DFT results

According to r²SCAN, Heusler ScNi₂In (remark: not checked against measurements) has a squared Drude plasma energy of 28.8 eV².
According to r2SCAN on HSE06 geometries, the (Nᵢ–Sb_{Si}) defect complex in Si (charge +1, spin 1/2, about Cs symmetry, nucleus: Sb with 4 Si at 2.57 to 2.67 Å, part of the defect, 3.32 Å from the atom with the most spin) (remark: sensitive to the k-mesh) has a quadrupole coupling eQVzz/h of ¹²¹Sb of -126 MHz and a net spin on the atom (in its Voronoi cell) of 0.035 electrons.
At the r2SCAN+rVV10 level, an N atom (bonded to 2 C and Hf, and to Ga of the surface) of intact adsorbed Hf(NMe2)4 on amorphous InGaZnO₄ with 6.9 OH groups/nm² (coverage 0.86 per nm²) (remark: one small patch, and a learned potential made the glass; the surface is metastable, as it has a lower form) shows a bond length N-C of 1.47 Å, a bond length N-Hf of 2.26 Å, a bond length N-Ga (to the surface) of 1.99 Å and a height above the adsorbate-free surface's top heavy atom of 1.1 Å.
According to r2SCAN+rVV10, monoclinic (P21/c) Hf0.5Zr0.5O2 with Ga on 3.12% of the cation sites, Sc on 3.12% of the cation sites and compensating vacancies on 1.56% of the O sites (stress-free, one quasi-random Hf15Zr15GaScO63 cell) has an effective coordination number of Sc of 6.5, a mean bond length of Sc of 2.153 Å, an effective coordination number of O of 3.4 and a mean bond length of O of 2.127 Å.
According to rev-vdW-DF2, Si/Ti-terminated Ti₅Si₃(0001) with adsorbed SiCl₂CH₃ (remark: the program warned about an electronic state) has a shortest bond from adsorbate Si to surface Ti of 2.56 Å, a shortest bond from adsorbate Cl to surface Ti of 2.59 Å, a longest C-H bond length within the adsorbate of 1.12 Å, a C-Si bond length within the adsorbate of 1.89 Å and a Si-Cl bond length within the adsorbate of 2.18 Å.
At the transition-state theory on r2SCAN+rVV10 level, one triplet O2 molecule in amorphous SiO₂ containing one OH for every six silicon atoms (simulated as Si₃₆O₇₅H₆) (at one cell's bottleneck, centred 0.63 Å from the nearest atom of the undisturbed glass, closest contact O to H 1.97 Å) (remark: not checked against measurements; the glass is a bond-switching model; the search can miss sites where the gas takes an electron or reacts; uncertain by an order of magnitude or more; a real film may be far more permeable) shows a log10 of the permeability in mol/(m s Pa) (that cell's, dilute gas, 25 °C) of -26.8, a log10 of the permeability in mol/(m s Pa) (that cell's, dilute gas, 200 °C) of -22.3 and a log10 of the permeability in mol/(m s Pa) (that cell's, dilute gas, 400 °C) of -19.9.
At the rev-vdW-DF2 level, the reaction Al(CH3CH(CH2)CH3)(CH3CH(CH3)O)* → Al(CH3CH(CH2)CH3)* + CH3CH(CH3)O* on Al-terminated γ-TiAl(110) (remark: this method puts whole depositions too far uphill) shows a reaction energy (each species adsorbed separately) of 0.21 eV.
At the r2SCAN+rVV10 level, AlCl₃ on the (0001) face of β-Si₃N₄ with surface densities of 6.0 nm⁻² F and 6.0 nm⁻² NH (coverage 0.67 per nm², intact) shows a shortest bond from adsorbate Al to surface F of 1.88 Å and a largest change in Al-Cl bond length on adsorption of 0.035 Å.
At the HSE06 on r2SCAN geometries level, an In atom (bonded to 6 O at 2.06 to 2.33 Å) (the lower in coupling of 2 such) in amorphous 4:1:1 indium-gallium-zinc oxide (defect-free, quenched sample 4) (remark: such values missed their lab check, which had only other elements; a learned potential made the glass) shows a quadrupole coupling C_Q of ¹¹⁵In of -256 MHz.
At the scalar-relativistic MP2 level, an isolated neutral V–Ge atom pair (lowest electronic state found, spin-unrestricted) (remark: unlike r2SCAN's) shows a net number of unpaired spins (1 Å apart) of 3, a net number of unpaired spins (1.1 Å apart) of 1, a net number of unpaired spins (1.5 Å apart) of 1 and a net number of unpaired spins (1.8 Å apart) of 1.
According to GGA-PBEsol, O solutes at the symmetric Σ3 (111)[1-10] tilt boundary in bcc W (1.44 solute atoms per nm²) (remark: the same calculation in r2SCAN missed its lab check) has a segregation energy from its most stable site in bulk W (negative if bound) (most stable site) of -3.15 eV.
At the binary-encounter-Bethe (BEB) theory on Hartree-Fock orbitals with an ωB97M-V threshold level, gaseous RhCl3 (name: rhodium trichloride) (remark: not checked against measurements; Hartree-Fock's electronic state may differ from DFT's; a ground state's spin is unsure) shows a total electron-impact ionization cross section at 100 eV of 13.4 Å², a total electron-impact ionization cross section at 200 eV of 10.7 Å², a total electron-impact ionization cross section at 500 eV of 6.33 Å² and a total electron-impact ionization cross section at 1000 eV of 3.85 Å².
According to rev-vdW-DF2, the reaction CuI* + Zn* → ZnI* + Cu* on Cu(111) (remark: this method puts whole depositions too far uphill) has a reaction energy (each species adsorbed separately) of 0.22 eV.
According to r2SCAN on r2SCAN+rVV10 geometries, the reaction Si-N + NH3 → Si-NH2 + H-N of one molecule with one Si-N bond in amorphous Si2N2O (at one 1.75 Å bond picked as typical, with the attacked Si bonded to 4 N, and the leaving N to 3 Si at angles of 90° and 151° to the bond) (remark: not checked against measurements; a learned potential made the glass; other bonds change too) has an energy of the molecule beside the bond before it reacts (relative to the free gas and the empty glass) of 0.83 eV.
According to r2SCAN+rVV10, Hf₀.₅Zr₀.₅O₂ in the tetragonal P42/nmc structure with Er replacing 18.8% of the cations, charge-balanced by vacancies on 4.69% of the O sites (stress-free, one quasi-random Hf13Zr13Er6O61 cell) (remark: the tetragonal cell is distorted, and is tetragonal only on average; nearer to cubic than to tetragonal) has a mean Born effective charge of Er of 3.94 e, a mean Born effective charge of Hf of 5.24 e, a mean Born effective charge of Zr of 5.34 e and a mean Born effective charge of O of -2.64 e.
At the HSE06-D3(BJ)//r2SCAN+rVV10 level, the reaction O-SiHMe2* + H → O-SiHMe(CH2)* + H2 (hydrogen abstraction by a radical; following O-H* + SiH2Me2 → O-SiHMe2* + H2; the grafted Si is bonded to one O of the surface) on α-cristobalite SiO2(101) with 4.9 single silanols per nm² (1.63 nm² cell) (remark: not checked against measurements) shows a reaction energy (from the separated reactants to the separated products) of 0.04 eV, a reaction energy (from the separated reactants to the adsorbed products, before desorption) of 0.01 eV and a desorption energy of the gaseous product of 0.03 eV.
According to r2SCAN ΔSCF on r2SCAN+rVV10 geometries, a surface Ga atom (bonded to 3 As, and to Cl of the adsorbate; 0.2 Å below the adsorbate-free surface's top heavy atom) beside reacted SiH2Cl2 (split into ClH2Si (on As) and Cl (on Ga)) on bare, unpassivated (110) GaAs (coverage 0.74 per nm²) (remark: its lab check passed, but had no case like this; its calibration, in a metal, may not carry over; other products may be lower) has a core-level Ga 2p3/2 binding energy (from the vacuum level of the adsorbate-free surface, calibrated to one measured line) of 1121.98 eV.
According to r2SCAN on r2SCAN+rVV10 geometries, a C atom (in C2H5S; bonded to 2 H, C and S) of the adsorbed product of the step OH* + EtSH → SEt* + H2O on hydroxylated anatase TiO₂(001) surface (4.7 terminal OH/nm²) (coverage 0.78 per nm²) (remark: the real surface's full reconstruction is left out; the product may have lower forms) has a Bader charge of C (ground state) of -0.03 e, a Bader charge of C (with the core hole, counting its charge) of -1.05 e and an adsorbate's gain of Bader electrons with the core hole (which overstates the charge transfer) of 0.24.
According to B2GP-PLYP-D3(BJ)//ωB97X-D3(BJ), the gas-phase ion-pair formation e⁻ + CrO2Cl2 → CrO2Cl⁺ + Cl⁻ + e⁻ (remark: not checked against measurements) has a thermochemical threshold energy at 0 K of 9.91 eV.
According to RPBE on r2SCAN+rVV10 geometries, one indium atom on an unsupported, defect-free monolayer of 1T-SnS₂ (remark: the same calculation in r2SCAN+rVV10 missed its lab check) has a binding energy (at its deepest site, against the free atom, positive if bound) of 1.76 eV.
At the transition-state theory on optB88-vdW//r2SCAN+rVV10 level, the reaction [C4H10O3P]* + MoCl5 → Cl* + [C4H10O3P]MoCl4* at a full inhibitor layer of butylphosphonic acid (bound by BuPO3H2 → PC4H10O3* + ½ H2; 5.7 per nm²), less one molecule per cell, on Ru (0001), bare (1.57 nm² cell, gas at 10 Pa) (remark: not checked against measurements; each molecule is taken to wait as the bound ion; from a constrained structure, not a true saddle; includes a rearrangement of the surface; other bonds change too; the adsorbed precursor is ionized, so this holds only at about one per cell; the reference layer relaxed to a lower form; the top may be a constrained point on the way into the layer; with estimated vibrations) shows a log10 of the net rate per site in s⁻¹, ignoring competing reactions (250 °C) of 0.9, a log10 of the net rate per site in s⁻¹, ignoring competing reactions (400 °C) of 3.2 and a log10 of the net rate per site in s⁻¹, ignoring competing reactions (550 °C) of 3.1.
According to r2SCAN+rVV10, 4-atom rhodium cluster on the (111) surface of iridium (lowest heaped or upright form) has a shortest Rh-Rh distance within the cluster of 2.47 Å, a shortest distance to a surface Ir atom of 2.59 Å, a net Bader charge on the cluster of 0.30 e, a net Hirshfeld spin moment on the cluster of 1.4 μB and an adhesion energy against the free cluster frozen in this shape (positive if bound) of 9.43 eV.
At the DFT-LDA level, Gd-substituted polar orthorhombic Hf₀.₅Zr₀.₅O₂ with Gd on 12.5% of cation sites and 3.12% of the O sites vacant to compensate it ((001) film at -2% biaxial strain, one quasi-random Hf14Zr14Gd4O62 cell) (remark: not checked against measurements; 4f levels left out) shows a computed band gap (counting any defect levels) of 3.76 eV.
At the r2SCAN with spin–orbit coupling + Boltzmann transport with a constant mean free path level, LaAu2Si2 in I4/mmm (r2SCAN structure) (remark: not checked against measurements) shows a transverse orbital magnetoresistance Δρ/ρ (averaged over three axes, with field times mean free path at 100 T nm) of 0.55 %, a transverse orbital magnetoresistance Δρ/ρ (averaged over three axes, with field times mean free path at 1000 T nm) of 23 %, a longitudinal orbital magnetoresistance Δρ/ρ (averaged over three axes, with field times mean free path at 100 T nm) of 0.47 % and a longitudinal orbital magnetoresistance Δρ/ρ (averaged over three axes, with field times mean free path at 1000 T nm) of 21 %.